{"compound": "BaMn2Ge2 (100)", "space_group": "I4/mmm, tetragonal", "system": "film thickness 4.0 Å", "method": "PBEsol", "surface energy [J/m²]": 1.25}
{"compound": "BaCu2O2", "space_group": "I41/amd, tetragonal", "method": "DSH", "calculated widest gap near the Fermi level [eV]": 3.505, "calculated gap between filled and empty levels [eV]": 3.505}